Calculated properties

| compound | system | method | remark | EA [eV] |
|---|---|---|---|---|
| ordered WS$_{1.5}$Se$_{0.5}$ | two-dimensional structure, +0.75% biaxial strain in its plane | TPSS | doubtful | 3.6 |
| HfZrTiSe$_6$ | two-dimensional structure | LAK | - | 5.2 |
| Ga₄TeSeS₂ | free-standing 2D crystal | HSE06@PBE | doubtful | 3.9 |
| MgH$_2$O$_2$ | two-dimensional structure | PBEsol | - | 1.2 |
| Pt4S4Te3Se | sheet | LDA | doubtful | 4.1 |
| MoSeTe | two-dimensional structure, +3% uniaxial strain along a shortest lattice vector, other dimensions held | LAK | doubtful | 3.6 |
| stannous oxide (SnO) | two-dimensional structure, +1% uniaxial strain along a shortest lattice vector | PBEsol | - | 2.5 |
| WMoS$_2$Se$_2$ | two-dimensional structure | HSE06@PBE | - | 3.5 |
| ordered W$_{0.5}$Mo$_{0.5}$Se$_2$ | two-dimensional structure, +1% biaxial strain in its plane | HSE03 | - | 3.9 |
| Sc5SbSe9 | sheet | PBEsol | doubtful | 4.7 |
| thallium gallium telluride (TlGaTe$_2$) | two-dimensional structure, +1.5% uniaxial strain in its plane, at right angles to a shortest lattice vector | HSE06@PBE | doubtful | 3.8 |
| ordered Hf$_{0.5}$Zr$_{0.5}$Se$_2$ | two-dimensional structure | HSE06 | - | 4.9 |
| sodium hexachloroniobate (NaNbCl$_6$) | two-dimensional structure, -3% biaxial strain in its plane | r2SCAN+D3(BJ)-ATM | - | 5.3 |
| GeSb$_2$Se$_2$Te$_2$ | two-dimensional structure, -1.5% uniaxial strain along a shortest lattice vector | rVV10 | doubtful | 5.5 |
| W$_2$MoSe$_6$ | two-dimensional structure, on the lattice of W2MoS6 | PBEsol | - | 3.7 |
| In2SeS | sheet, +2% uniaxial strain in its plane, at right angles to a shortest lattice vector | PBE0@PBE | - | 3.8 |